Simulation summary

| Formula | Case | Theory | Remark | Result |
|---|---|---|---|---|
| amorphous SiO2 with 4.1 OH per nm² | reaction O-H* + HfCl4 → O-HfCl3* + HCl at a full inhibitor layer of butyltrihydroxysilane (bound by Si(nBu)(OH)3 + H* → SiC4H11O2* + H2O; 2.8 per nm²), 1.45 nm² cell | r2SCAN+rVV10 | not checked against measurements; one patch of a glass that a learned potential made; the slab has a lower form | ETS relative to the separated reactants -0.36 eV; energy barrier with respect to the adsorbed state 1.28 eV; inhibitor-induced shift in transition-state energy (inhibited minus uninhibited surface, each at its best site) 0.37 eV; reaction energy to the adsorbed products, relative to the separated reactants -0.48 eV; reaction energy between isolated reactants and isolated products -0.24 eV |
| clean Cu(111) surface | reaction HfI4 → HfI3* + I* at a full inhibitor layer of 3-hexyne (bound by hexyne → C6H9* + ½ H2; 2.7 per nm²), 1.48 nm² periodic slab model | r2SCAN+rVV10 | the inhibitors move aside, over an unknown barrier | partial charge of the reacting Cu atom at the transition state from Bader analysis 0.04 e; partial charge of the reacting Hf atom at the transition state from Bader analysis 2.05 e; partial charge of the reacting I atom at the transition state from Bader analysis -0.39 e |